DFT results

formula, system, theory, remark, transition level above valence band of In0.5Ga0.5As (+1/0) [eV]
"As dangling bond (backed by one As, one Ga and one In) with O in place of the As near the interface of Al2O3 on As-terminated In0.5Ga0.5As(001)", "0.9 Å below the upper Al2O3/As-terminated In0.5Ga0.5As(001) interface (interface 1), in the In0.5Ga0.5As", r2SCAN, one site in one model; one charge is only metastable; the same calculation in HSE06 missed its lab check, -0.28